Mg₂CdS₃ (Fdd2, No. 43), Mg monovacancy (V(Mg)), at (0, 0, 0), Wyckoff 8a; r²SCAN with HSE06 band edges (remark: further charges may be stable); luminescence band width at 300 K for capture of an electron by the defect with charge -1 0.44 eV
2H-MoS₂ (P6₃/mmc, No. 194), Cr-on-Mo substitution (Cr(Mo)); r²SCAN+rVV10 with HSE06 band edges; 300 K emission peak width (FWHM) for capture of a VBM hole by the -1 charge state 0.22 eV
Ca₂SiS₄ (Pnma, No. 62), Cl-on-S substitution (Cl(S)), 8d site (0.17, 0.54, 0.27); r²SCAN with HSE06 band edges; 300 K emission peak width (FWHM) for capture of a VBM hole by the 0 charge state 0.65 eV
Ca₃ZrSi₂O₉ (P2₁/c, No. 14), Co-on-Zr substitution (Co(Zr)); r²SCAN with HSE06 band edges; 300 K emission peak width (FWHM) for capture of a VBM hole by the -2 charge state 0.71 eV
LiNbO3-type MgSnO₃, Mg on the Sn site (Mg(Sn)); r²SCAN with HSE06 band edges (remark: further charges may be stable); luminescence band width at 300 K for capture of an electron by the defect with charge -1 0.69 eV
Ca₈AsP₃I₄ (R3̄m, No. 166), P monovacancy (V(P)); r²SCAN+rVV10 with HSE06 band edges (remark: further charges may be stable); luminescence band width at 300 K for capture of an electron by the defect with charge +2 0.36 eV
ordered Mg₀.₄Cd₀.₆Se (I4̄m2, No. 119), Cd on the Se site (Cd(Se)), Wyckoff position 2c at (0, 0.5, 0.25); r²SCAN+rVV10 with HSE06 band edges; 300 K emission peak width (FWHM) for capture of a VBM hole by the +1 charge state 0.35 eV
K₂ZrSi₃O₉ (P6₃/m, No. 176), Si on the Zr site (Si(Zr)); r²SCAN with HSE06 band edges; luminescence band width at 300 K for capture of an electron by the defect with charge +1 0.95 eV
Ti₃Sn₇O₂₀ (Cmmm, No. 65), Cl-on-O substitution (Cl(O)), Wyckoff 8o, x = 0.2, y = 0, z = 0.3; r²SCAN with HSE06 band edges (remark: further charges may be stable); 300 K emission peak width (FWHM) for capture of a VBM hole by the 0 charge state 0.58 eV
KBiS₂ (R3̄m, No. 166), S on the Bi site (S(Bi)); r²SCAN+rVV10 with HSE06 band edges (remark: further charges may be stable); luminescence band width at 300 K for capture of an electron by the defect with charge 0 0.42 eV
Ag₂W₂O₇ (P1̄, No. 2), N-on-O substitution (N(O)), on the 2i (0.11, 0.14, 1.0) site; r²SCAN with HSE06 band edges; luminescence band width at 300 K for capture of an electron by the defect with charge 0 0.35 eV
B1 MgO, Al interstitial (Alᵢ); hybrid DFT (HSE06) (remark: further charges may be stable); 300 K emission peak width (FWHM) for capture of a VBM hole by the +2 charge state 0.98 eV